* SrMgAg, (100) surface slab, about 8 Å thick (on the ordered crystal's own axes), with Pt for the outermost Ag: DFT-PBEsol WF 3.37 eV
* Mg$_7$Au$_2$In [I4/mmm], Vac$_{Mg}^{×}$ (2-fold site), 50-atom cell, from the pure elements: DFT-HSE06 (remark: doubtful: it includes the strain energy of another functional's geometry) defect formation energy 1.09 eV